clean β-Si3N4(0001) slab, C atom (in CH3; bonded to 3 H, and to Si of the surface) of reacted Pt(MeCp)Me3 (split into C9H15Pt (on N and Si) and H (on N)), coverage 0.67 per nm²; r²SCAN+rVV10 (remark: the surface is metastable, as it has a lower form; other products may be lower); shortest bond length C-H: 1.09 Å; longest bond length C-H: 1.11 Å; bond length C-Si (to the surface): 1.85 Å; height above the adsorbate-free surface's top heavy atom: 1.4 Å